[HSE06 on r²SCAN geometries] one Li interstitial in porous carbon-doped oxide (SiCOH) with a methyl-to-Si ratio of 2/3, for q = 0, averaged over cells with only the lowest-energy site of each counted (remark: not checked against measurements; the glass is a bond-switching model): solution energy relative to a free Li atom = -0.47 eV